quartz (SiO₂) (P3₂21), Sn dopant on a Si site next to a S dopant on an O site, charge +1, spin 1/2, about C1 symmetry, nucleus: O with 1 Si at 1.62 Å and 1 Sn at 1.91 Å, 3.04 Å from the atom with the most spin by PBEsol on HSE06 geometries -> isotropic hyperfine parameter a for ¹⁷O -6.28 MHz, axial component of the ¹⁷O hyperfine tensor, (A∥ − A_iso)/2 -8.44 MHz, ¹⁷O NQCC -5.41 MHz, spin density integrated over the atom's Voronoi cell 0.051 electrons
rutile GeO₂, Ge vacancy next to a Si dopant on a Ge site, charge -2, spin 1, about C1 symmetry, nucleus: O with 2 Ge at 1.90 to 1.91 Å, with the most spin by HSE06 hybrid DFT -> isotropic hyperfine parameter a for ¹⁷O -28.2 MHz, axial component of the ¹⁷O hyperfine tensor, (A∥ − A_iso)/2 -66.4 MHz, spin density integrated over the atom's Voronoi cell 0.881 electrons, s contribution to the site's PAW-sphere spin magnetisation 0.014 electrons, p-projected spin magnetization within the atom's PAW sphere 0.711 electrons
cubic Y2O3 (Ia-3), Ca on Y's site next to Hf on Y's site, charge +1, spin 1/2, on the Y site with 6 O at a mean 2.28 Å and the Y site with 6 O at a mean 2.28 Å, about C1 symmetry, nucleus: O with 3 Y at 2.30 to 2.53 Å and 1 Ca at 2.51 Å, with the most spin by DD-PBE0 on HSE06 geometries -> isotropic hyperfine parameter a for ¹⁷O -36.7 MHz, axial component of the ¹⁷O hyperfine tensor, (A∥ − A_iso)/2 -119 MHz, ¹⁷O NQCC -15.3 MHz, spin density integrated over the atom's Voronoi cell 0.817 electrons
hexagonal La₂O₃, Cu dopant on a La site, charge +1, spin 1/2, about C1 symmetry, nucleus: O with 4 La at 2.37 to 2.45 Å, 2.92 Å from the atom with the most spin by DD-PBE0 on HSE06 geometries (remark: a lower, rearranged state exists) -> isotropic hyperfine parameter a for ¹⁷O -3.45 MHz, axial component of the ¹⁷O hyperfine tensor, (A∥ − A_iso)/2 -5.42 MHz, ¹⁷O NQCC -0.84 MHz, spin density integrated over the atom's Voronoi cell 0.029 electrons
ZnO, N dopant on an O site next to an Ag dopant on a Zn site, charge -1, spin 1/2, about C3v symmetry, nucleus: O with 4 Zn at 1.98 Å, 5.41 Å from the atom with the most spin by DD-PBE0 on HSE06 geometries -> isotropic hyperfine parameter a for ¹⁷O -1.80 MHz, axial component of the ¹⁷O hyperfine tensor, (A∥ − A_iso)/2 -0.21 MHz, ¹⁷O NQCC 0.14 MHz, spin density integrated over the atom's Voronoi cell 0.002 electrons
baddeleyite-type HfO₂, Cu at an interstitial site next to an Al dopant on a Hf site, charge +1, spin 1/2, about C1 symmetry, nucleus: O with 1 Cu at 1.92 Å and 3 Hf at 2.12 to 2.18 Å, 1.92 Å from the atom with the most spin by r2SCAN on HSE06 geometries (remark: in a test radical the isotropic part was over 25% off the all-electron value) -> isotropic hyperfine parameter a for ¹⁷O -31.4 MHz, axial component of the ¹⁷O hyperfine tensor, (A∥ − A_iso)/2 -15.7 MHz
bixbyite In2O3 (Ia-3), Te on O's site, charge +1, spin 1/2, about C1 symmetry, nucleus: O with 4 In at 2.14 to 2.28 Å, 3.36 Å from the atom with the most spin by DD-PBE0 on HSE06 geometries (remark: this charge is never the stable one) -> isotropic hyperfine parameter a for ¹⁷O -46.3 MHz, axial component of the ¹⁷O hyperfine tensor, (A∥ − A_iso)/2 -8.77 MHz, ¹⁷O NQCC -2.14 MHz, spin density integrated over the atom's Voronoi cell 0.061 electrons
rutile TiO₂ (P4₂/mnm), Co dopant on a Ti site, charge +1, spin 1, about C1 symmetry, nucleus: O with 3 Ti at 1.94 to 1.98 Å, 2.83 Å from the atom with the most spin by DD-PBE0 on HSE06 geometries (remark: this charge is never the stable one) -> isotropic hyperfine parameter a for ¹⁷O -1.48 MHz, axial component of the ¹⁷O hyperfine tensor, (A∥ − A_iso)/2 -1.57 MHz, ¹⁷O NQCC 1.53 MHz, spin density integrated over the atom's Voronoi cell 0.017 electrons
ordered Hf₀.₅Zr₀.₅O₂ (Pc), Sr dopant on a Hf site next to a Sr dopant on a Hf site, polar orthorhombic phase, Hf and Zr in alternate (001) planes, charge -1, spin 1/2, about C1 symmetry, nucleus: O with 1 O at 2.06 Å, 1 Hf at 2.11 Å, 1 Zr at 2.11 Å and 1 Sr at 2.28 Å, with the most spin by PBEsol on HSE06 geometries (remark: this charge is never the stable one) -> isotropic hyperfine parameter a for ¹⁷O -42.9 MHz, axial component of the ¹⁷O hyperfine tensor, (A∥ − A_iso)/2 -77.9 MHz, ¹⁷O NQCC -7.16 MHz, spin density integrated over the atom's Voronoi cell 0.492 electrons
alpha-Al2O3 (R-3c), C on Al's site next to Ga on Al's site, charge +2, spin 1/2, about C1 symmetry, nucleus: O with 3 Al at 1.86 to 2.02 Å, with the most spin by r2SCAN on HSE06 geometries (remark: in a test radical the isotropic part was over 25% off the all-electron value) -> isotropic hyperfine parameter a for ¹⁷O -86.5 MHz, axial component of the ¹⁷O hyperfine tensor, (A∥ − A_iso)/2 -105 MHz
hafnon (HfSiO₄), Si antisite on the Hf site next to a La dopant on a Hf site, charge -2, spin 1/2, about C1 symmetry, nucleus: O with 2 Si at 1.64 to 1.77 Å and 1 La at 2.41 Å, 1.77 Å from the atom with the most spin by HSE06 hybrid DFT -> isotropic hyperfine parameter a for ¹⁷O -46.0 MHz, axial component of the ¹⁷O hyperfine tensor, (A∥ − A_iso)/2 -8.99 MHz, ¹⁷O NQCC -5.05 MHz, η 0.41, spin density integrated over the atom's Voronoi cell 0.056 electrons, s contribution to the site's PAW-sphere spin magnetisation 0.005 electrons
MgO, Na dopant on a Mg site next to a N dopant on an O site, charge +3, spin 1/2, about C1 symmetry, nucleus: O with 5 Mg at 2.02 to 2.14 Å and 1 Na at 2.27 Å, 2.47 Å from the atom with the most spin by PBEsol on HSE06 geometries -> isotropic hyperfine parameter a for ¹⁷O -10.7 MHz, axial component of the ¹⁷O hyperfine tensor, (A∥ − A_iso)/2 -14.8 MHz, ¹⁷O NQCC 1.17 MHz, spin density integrated over the atom's Voronoi cell 0.093 electrons
ZrSiO₄ (I4₁/amd), Y dopant on a Zr site, charge +1, spin 1, about C1 symmetry, nucleus: O with 1 Si at 1.60 Å, 1 Zr at 2.17 Å and 1 Y at 2.34 Å, 3.15 Å from the atom with the most spin by HSE06 hybrid DFT -> isotropic hyperfine parameter a for ¹⁷O -1.83 MHz, axial component of the ¹⁷O hyperfine tensor, (A∥ − A_iso)/2 -6.05 MHz, ¹⁷O NQCC 3.55 MHz, η 0.55, spin density integrated over the atom's Voronoi cell 0.066 electrons, s contribution to the site's PAW-sphere spin magnetisation 0.001 electrons
m-ZrO₂, Se dopant on an O site, charge -1, spin 1/2, on the O site with 3 Zr at a mean 2.09 Å, about C1 symmetry, nucleus: O with 4 Zr at 2.14 to 2.28 Å, 2.14 Å from the atom with the most spin by r2SCAN on HSE06 geometries (remark: in a test radical the isotropic part was over 25% off the all-electron value) -> isotropic hyperfine parameter a for ¹⁷O -2.33 MHz, axial component of the ¹⁷O hyperfine tensor, (A∥ − A_iso)/2 -5.63 MHz